First-principles data

DFT-PBEsol gives TiPt4Cu (No. 216) a calculated band gap of 0.00 eV.
HISS predicts that Pt5GeP (No. 123) has a calculated band gap of 0.00 eV.
DFT-r2SCAN predicts that Y6SiGe5 (No. 5) has a volume of 22.5 Å³ per atom.
rVV10 gives CsTl2TaSe4 (No. 121) a mean electron mass of 1.19 electron masses.
PET-OMat-S (machine-learned potential) gives TaNbPd (No. 129) (remark: without LO-TO splitting) a top optical phonon of 234 cm⁻¹.
DFT-PBEsol predicts that Cd2Mn2SSe3 (No. 1) (-1.2% [001] uniaxial strain) has a volume of 24.7 Å³ per atom.
DFT-r2SCAN gives LaMnNP (P4/nmm) (+3% biaxial strain in the (001) plane, other dimensions held) a density of states within about 0.2 eV of the Fermi level of 0.158 states/eV per atom, a spin polarisation near the Fermi level of 25.09 % and a largest spin moment on one atom of 2.034 μB.
DFT-PBEsol gives Ba5N2SeS (No. 8) (keeping the Sr5N2SeS lattice) a mean electron mass of 0.50 electron masses.
DFT-r2SCAN gives CoCu2Al4 (No. 12) a lattice constant a of 8.336 Å, a lattice constant b of 2.775 Å, a lattice constant c of 8.011 Å, a density of 5.277 g/cm³, a mean distance to the nearest neighbour of 2.526 Å and a β of the conventional cell of 93.11 °.
r²SCAN+D3(BJ) gives ordered Hf0.5Ti0.5Te2 (No. 12) a lattice constant a of 14.89 Å, a lattice constant b of 3.874 Å, a lattice constant c of 6.721 Å, a density of 7.062 g/cm³, a mean distance to the nearest neighbour of 2.803 Å and a β of the conventional cell of 116.7 °.
DFT-r2SCAN gives YCuZnAl2 (No. 107) a calculated band gap of 0.00 eV.
rSCAN predicts that BaMgCu2P2 (No. 164) has a density of states within about 0.2 eV of the Fermi level of 0.078 states/eV per atom.
DFT-r2SCAN gives Ba4NiAgO8 (No. 65) (+2% [100] uniaxial strain, lateral dimensions fixed) a mean distance to the nearest neighbour of 2.169 Å, a shortest distance from Ba to its first shell of neighbours of 2.639 Å and a longest distance from Ba to its first shell of neighbours of 2.943 Å.
mTASK gives Ba4Ga6O12S (No. 217) a median energy of the optical transitions of 12.28 eV.
SOGGA predicts that HfNi4Zn (No. 216) has an energy of formation of -0.44 eV per atom.
DFT-r2SCAN predicts that Fe3Al (No. 225) (remark: doubtful) has a volume of 12.1 Å³ per atom.